* an O vacancy near the interface of amorphous La2O3 on amorphous SiO2, 1.6 Å into the amorphous SiO2 from interface 1: HSE (remark: one site in one model; a metastable level; the defect moves or rebonds away from this site; a nearby site is lower; a lower state of another sort isn't counted; this method missed its lab check) thermodynamic transition level ε(+2/+1) relative to the valence band maximum of amorphous La2O3 4.34 eV